ScZnAlO4 in Imma, neutral Sc-on-Al antisite, 28-atom cell by DFT (LDA) → mean outward shift of the defect site's first shell of neighbours 0.129 Å, largest shift of a host atom 0.163 Å
face-centered tetragonal In, (001) face, film thickness 11.3 Å by PET-OMat-S (machine-learned potential) → surface energy 0.37 J/m2; vs experimental value: In (I4/mmm): mean surface energy = 0.674 J/m² (high temperature, near melting point)
tetragonal calcium iron phosphide CaFe2P2 in I4/mmm, (100) face, film thickness 5.7 Å by DFT-PBEsol → net magnetic moment 0.18 μB/atom
CdHgBr4 in C2/m by PET-OMAD-S+D3(BJ) (machine-learned potential) → volume 27.1 Å³/atom